Simulation summary

Crystal  Space group  Case  Method  Remark  Result  measured
Nb2O5  P-1  at 12 GPa  AK13  -  orientationally averaged effective hole mass (harmonic average) 1.278 m_e  -
FeNO4  C2  -  DFT (r2SCAN)  -  computed band-gap energy 1.62 eV  -
CoNi3  Pmmn  -  EAM (force field)  -  bulk modulus B0 166 GPa  -
Ga2Au2La3  C2/m  -  r²SCAN+SOC  doubtful: it includes the strain energy of another functional's geometry  formation enthalpy -0.79 eV atom⁻¹  -
V3S2Te4  P3m1  -  hybrid DFT (HSE06)  -  mean density of states in a window of roughly ±0.2 eV centred on EF 0.180 states/eV per atom; degree of spin polarisation around EF -33.81 %; largest local spin magnetic moment μ_spin 1.422 Bohr magnetons  -
Zn3STe2  P3m1  -  DFT (PBEsol)  -  density 5.358 g/cc; avg. NN distance rNN 2.473 Å; lattice parameter a 4.126 Å; lattice parameter c 20.33 Å; mean distance between the zinc site and the 4 closest atoms 2.535 Å  -
Ga2Mo5C3  R-3m  -  SG4  -  mean density of states in a window of roughly ±0.2 eV centred on EF 0.625 states/eV per atom  -
GaBN2  P3m1  (0001) biaxial strain, ε = +2%  DFT (PBEsol)  -  lattice parameter a 2.931 Å; lattice parameter c 4.754 Å; density 5.096 g/cc; avg. NN distance rNN 1.663 Å; distance from nitrogen to the closest atom in its first coordination shell 1.505 Å; longest N–neighbour distance in the first coordination sphere 1.927 Å  -
NaBrF2  R-3m  (0001) biaxial strain, ε = -1.2%  DFT (r2SCAN)  -  onset of the high-absorption region (α ≥ 10/μm) 5.371 eV; reflectance at 589 nm 6.573 %; refractive index at a wavelength of 589 nm 1.690; absorption index k at 589 nm 0.001; refractive index at a wavelength of 193 nm 2.627; absorption index k at 193 nm 1.628  -
beta-Nb2C  P-31m  -3% axial strain in the [11-20] direction  MS-B86bl  -  mean density of states in a window of roughly ±0.2 eV centred on EF 0.427 states/eV per atom  -
NpLi3S4  C2/c  -  DFT (LDA)  doubtful: it includes the strain energy of another functional's geometry  E − E(Fmmm ordering) -6.840 meV atom⁻¹  -
CaS2C2O6F6  R-3  -  evGW@r²SCAN  -  computed lowest direct band-gap energy E_dir 11.47 eV  -
GeClF3  Cmc21  at 3 GPa  PET-MAD-S 1.6+D3(BJ) (machine-learned potential)  -  volume 15.5 A^3/atom  -
Zn2HgCdTe4  Pm  +2.4% equibiaxial strain in (001), other strain components zero  hybrid DFT (HSE06)  doubtful: two programs disagree under PBEsol  total energy per atom referenced to zero strain 10.32 meV atom⁻¹  -
CaCd3O4  Cmmm  (001) biaxial strain, ε = -0.5%  hybrid DFT (HSE06)  -  computed lowest direct band-gap energy E_dir 1.561 eV; total energy per atom referenced to zero strain 0.540 meV atom⁻¹; average in-plane stress (tensile positive) -1.160 GPa  -
Ga2La  P6/mmm  +2% axial strain in the [1-100] direction  DFT (PBEsol)  -  lowest Γ-point phonon frequency excluding acoustic modes (imaginary reported as negative) 54.10 cm-1  -
Sn4Cu3Ag9  Pm  (010) biaxial strain, ε = -4.5%  DFT (r2SCAN)  doubtful  total energy per atom referenced to zero strain 33.52 meV atom⁻¹  -
In4PAsBiSb  Pm  -  PET-MAD-S 1.6+D3(BJ) (machine-learned potential)  -  formation enthalpy -0.20 eV atom⁻¹  -
CoZnO2  Pmmm  -  PET-OMat-S (machine-learned potential)  doubtful  ΘD (elastic) 481.9 K  -
NbC  P-6m2  +0.8% axial strain in the [0001] direction  BEEF-vdW  -  mean density of states in a window of roughly ±0.2 eV centred on EF 0.854 states/eV per atom; Fermi-surface average of vF 3.521 10⁵ m/s; total energy per atom referenced to zero strain 1.337 meV atom⁻¹; axial stress under uniaxial loading (tensile positive) 4.862 GPa  -
MoAg2Te4  I-42m  -  rev-vdW-DF2  -  lowest Γ-point phonon frequency excluding acoustic modes (imaginary reported as negative) 38.47 cm-1  -
Al2PtHf6  P-62m  under uniaxial strain of +1.6% in the [1-100] direction, other dimensions fixed  SevenNet-l3i5 (machine-learned potential)  -  total energy per atom referenced to zero strain 2.599 meV atom⁻¹; axial stress under uniaxial loading (tensile positive) 2.525 GPa  -
Al3Ag4  I4mm  (001) biaxial strain, ε = -1.2%  PET-OMAD-S (machine-learned potential)  -  total energy per atom referenced to zero strain 1.502 meV atom⁻¹; average in-plane stress (tensile positive) -1.254 GPa  -
Mo3Ti4  I4/mmm  -  N12  -  mean density of states in a window of roughly ±0.2 eV centred on EF 1.508 states/eV per atom  -
IrCuNi  Imma  at 4.5 GPa  PBEsol+DMFT  -  largest local d moment surviving at long times in the paramagnet 0.188 Bohr magnetons; largest instantaneous d-shell magnetic moment 1.019 Bohr magnetons; ratio of the quasiparticle effective mass to the band mass 1.275  -
PtCo7  Fm-3m  +3% equibiaxial strain in (001), other strain components zero  DFT (LDA)  -  net magnetic moment μ 1.48 μB/atom  -
β-PbCsBr3  -  (001) biaxial strain, ε = +1.2%  hybrid DFT (HSE06)  -  CBM effective mass 0.24 m_e  -
hcp Zn  P63/mmc  -  GW (G0W0 from PBEsol)  -  computed band-gap energy 0.00 eV  band gap 0 eV (a metal, no gap)
BiIrSr2O6  P-1  -  DFT (r2SCAN)  not the ground state; doubtful  volume 14.3 A^3/atom  -
Al2S3  Imm2  -  GLLB-SC  -  orientationally averaged effective hole mass (harmonic average) 1.205 m_e  -
MnPtCo4  Cmmm  -  mBEEF  -  mean density of states in a window of roughly ±0.2 eV centred on EF 0.663 states/eV per atom; degree of spin polarisation around EF -47.38 %; largest local spin magnetic moment μ_spin 3.779 Bohr magnetons  -
BaMgPF  P4/nmm  -  DD-PBE0  -  computed lowest direct band-gap energy E_dir 2.742 eV  -